Simulation summary

- Pd₄MoW (P4/mmm, #123): PBEsol+SOC D(E) averaged from about 0.2 eV below to about 0.2 eV above E_F 0.761 states/eV per atom
- Co₂SrO₃ (Cmmm, #65): LAK (remark: doubtful) magnetization M 0.34 μB per atom